DFT results

| Crystal | Symmetry | Theory | Average volume per atom [A^3/atom] |
|---|---|---|---|
| monoclinic La8Au2Si | C2/m, No. 12 | r2SCAN | 31.0 |
| Ba4SbPCl2 | P2/m | r2SCAN+rVV10 | 37.0 |
| monoclinic Na2FeIO6 | P2_1/c, No. 14 | r2SCAN | 10.9 |
| tetragonal Zr5VFe4 | P4/mmm, No. 123 | r2SCAN | 16.9 |